{"compound": "Sr7Ag24CuF48", "space_group": "Cmm2", "method": "HSE06", "theoretical band gap [eV]": 0.2}
{"compound": "ScAlN2", "space_group": "Pna21", "method": "HSE06", "theoretical least direct gap [eV]": 4.26}
{"compound": "Ac3Cu4Si4", "space_group": "Immm", "system": "(114) surface", "method": "r²SCAN", "work function [eV]": 3.3}
{"compound": "Ga2Al2GeSb2Te (011) surface", "space_group": "P21212", "method": "r²SCAN+rVV10", "surface energy [J/m²]": 0.7}
{"compound": "TmLuO2(O2)", "space_group": "P21/m", "method": "r²SCAN", "remark": "4f moments left out", "net moment [μB per atom]": 0.0}
{"compound": "Zr2Se3", "space_group": "C2/m", "method": "r²SCAN+rVV10", "elongation of the equilibrium shape": 1.09, "flatness of the equilibrium shape": 1.05, "share of the equilibrium shape on its main form of face [%]": 34, "mean surface energy of the equilibrium shape [J/m²]": 0.73, "formation energy of a 5 nm particle [eV per atom]": -1.452, "sphericity of the equilibrium shape": 0.90}
{"compound": "SrAs2Te", "space_group": "Cmcm", "method": "HSE06", "theoretical band gap [eV]": 1.0}
{"compound": "RhAsSe", "space_group": "Pna21", "method": "r²SCAN+rVV10", "net moment [μB per atom]": 0.0}
{"compound": "Hg3(BF4)2ClF3", "space_group": "R-3", "method": "HSE06+D3", "energy of formation [eV per atom]": -2.1}
{"compound": "V5B6", "space_group": "I41/amd", "method": "r²SCAN", "energy of formation [eV per atom]": -0.9}
{"compound": "Ba2AuI3", "space_group": "P21/m", "method": "r²SCAN+rVV10", "net moment [μB per atom]": 0.0}
{"compound": "SrCa3Hf4O12", "space_group": "R3c", "method": "r²SCAN, at 0 K, by one route", "spontaneous polarisation [μC/cm²]": 35.6}